We ran rev-vdW-DF2 on substitutional Sc on a top-layer Ti site of the Si/Ti-terminated C54 TiSi2(131) surface (axis convention a < b < c) and found that its height of Sc above the clean surface's top atoms is 0.21 Å, its displacement of Sc from the lattice site is 0.26 Å, its distance from Sc to the nearest Si is 2.67 Å, its distance from Sc to the nearest Ti is 3.24 Å, its Bader charge of Sc is 1.33 e and its largest displacement of a host atom is 0.10 Å.